SevenNet-l3i5 (machine-learned potential) predicts that a neutral Cr vacancy (site 2 of 2) in MoCr3B4 (space group Amm2) (24-atom cell, from the pure elements) has an E_form of 2.5 eV. rVV10 predicts that a neutral missing Te atom (site 1 of 4) in trigonal GeBi4Te7 (space group P-3m1, No. 164) (36-atom cell, μi = μi(pure element)) has an E_form of 1.7 eV. vdW-DF-cx gives a neutral missing O atom (next to 1 Cu and 1 Sn) in monoclinic Sn3Cd3Cu2O8 (space group C2, No. 5) (32-atom cell, μi = μi(pure element)) (remark: doubtful: it includes the strain energy of another functional's geometry) an E_form of 2.9 eV. PBE+D2 gives a neutral Co-on-Ge antisite (next to 3 Co and 6 Ti) in trigonal Co3Ti3Ge2Si (space group P3, No. 143) (27-atom cell, μi = μi(pure element)) (remark: doubtful: it includes the strain energy of another functional's geometry) an E_form of 1.8 eV. MACE-MPA-0 (machine-learned potential) predicts that a neutral Se-on-S antisite in monoclinic ZrHf3Si4Se2S2 (space group Cm, No. 8) (48-atom cell, μi = μi(pure element)) has an E_form of 0.4 eV. PBE+D3(BJ) gives the neutral Cu interstitial in wurtzite boron phosphide (in the phosphorus-rich limit, using a cell of 36 atoms) (remark: doubtful: it includes the strain energy of another functional's geometry) an E_form of 4.6 eV. PET-OMat-S (machine-learned potential) gives a neutral Mg-on-Zn antisite (site 4 of 4) in rhombohedral Zn4Mg3O7 (space group R3m, No. 160) (42-atom cell, μi = μi(pure element)) an E_form of -2.4 eV. DFT (r2SCAN) predicts that a neutral missing S atom in monoclinic ordered MgS0.5Se0.5 (space group C2/m, No. 12) (biaxial ε∥ = -2.4% in (11-20) ({110} in cubic indices), 72 atoms/cell, μi from the pure elements) (remark: doubtful: it includes the strain energy of another functional's geometry) has an E_form of 4.7 eV. PET-OMat-S (machine-learned potential) gives the neutral Cu interstitial in tetragonal ordered Si0.25Ge0.75 (space group P-4m2, No. 115) (in the silicon-rich limit, using a cell of 32 atoms) an E_form of 1.5 eV. DFT (r2SCAN) predicts that a neutral missing S atom (site 5 of 7) in trigonal ReMo3S7Te (space group P3m1, No. 156) (36-atom cell, μi = μi(pure element)) (remark: doubtful: it includes the strain energy of another functional's geometry) has an E_form of 3.0 eV. DFT (LDA) gives a neutral missing Na atom in monoclinic NaSi2N3 (space group Cm, No. 8) (36-atom cell, μi = μi(pure element)) (remark: doubtful: it includes the strain energy of another functional's geometry) an E_form of 3.2 eV. MACE-MPA-0 (machine-learned potential) predicts that a neutral Cr-on-Nb antisite in tetragonal CrW2NbP2 (space group P4mm, No. 99) (24-atom cell, μi = μi(pure element)) has an E_form of 0.9 eV. DFT (r2SCAN) predicts that a neutral missing K atom (7-fold site) in orthorhombic K2PO3F (potassium monofluorophosphate) (space group Pnma, No. 62) (28-atom cell, μi = μi(pure element)) has an E_form of 5.6 eV. PBE+D3(BJ) predicts that a neutral Sb-on-Te antisite (site 4 of 6) in triclinic BiSb3Te6 (space group P1, No. 1) (30-atom cell, μi = μi(pure element)) has an E_form of 0.5 eV. vdW-DF-cx gives a neutral missing O atom in rhombohedral KO3Br (space group R3m, No. 160) (45-atom cell, μi = μi(pure element)) (remark: doubtful: it includes the strain energy of another functional's geometry) an E_form of 0.8 eV. r2SCAN+D4 predicts that a neutral Al-on-As antisite (site 1 of 6) in In5AlAs6 (space group P1) (36-atom cell, from the pure elements) (remark: doubtful: it includes the strain energy of another functional's geometry) has an E_form of 3.1 eV.